First-principles data

Task: estimate the r2SCAN + T-matrix and Boltzmann transport result for substitutional silicon on the zirconium site (Si_{Zr}) in m-ZrO₂ (neutral, Si relaxed off-center, defect concentration 1 × 10²⁰ cm⁻³, directionally averaged) (remark: this method missed its lab check; the host's anharmonic force constants fit less well than usual).
Answer: lattice thermal conductivity κL at 200 K 12.1 W/m-K, lattice thermal conductivity κL at 400 K 6.77 W/m-K and lattice thermal conductivity κL at 600 K 4.93 W/m-K

Task: estimate the PBEsol (partly with r2SCAN force constants) + T-matrix and Boltzmann transport result for V on Si's site in beta-Si3N4 [P63/m] (charge +1, no free-carrier scattering, 1e20 defects/cm³, averaged over directions) (remark: the same calculation in r2SCAN missed its lab check on dopants that give free carriers; the defect's scattering is probably a little low; this method makes the pure crystal's conductivity far too high).
Answer: lattice thermal conductivity κL at 200 K 146 W/m-K, lattice thermal conductivity κL at 400 K 75.3 W/m-K and lattice thermal conductivity κL at 600 K 51.0 W/m-K

Q: What does PBEsol (partly with r2SCAN force constants) + T-matrix and Boltzmann transport give for magnesium at an interstitial site (Mgᵢ) in rutile SnO₂ [P4₂/mnm, #136] (charge state +2, free-carrier scattering neglected, defect concentration 1 × 10²⁰ cm⁻³, directionally averaged) (remark: the same calculation in r2SCAN missed its lab check on dopants that give free carriers; the defect's scattering is probably a little low)?
A: The lattice thermal conductivity κL at 200 K is 38.4 W/m-K, the lattice thermal conductivity κL at 400 K is 20.4 W/m-K and the lattice thermal conductivity κL at 600 K is 14.0 W/m-K.